DFT results

Compound & Case & Theory & Remark & Fluorine binding energy relative to the interstitial 8.9 Å inside GaAs, with the Fermi level at the valence band maximum of GaAs (positive if bound) [eV] \\
\hline
an As vacancy with added F near the interface of Al2O3 on As-terminated GaAs(001) & 0.7 Å into the GaAs from interface 1, the upper As-terminated (001) face of GaAs against Al2O3 & HSE06 & one site in one model; the defect moves or rebonds away from this site; includes a wider rearrangement of the stack; its depth differs with its charge; not checked against measurements & 4.06 \\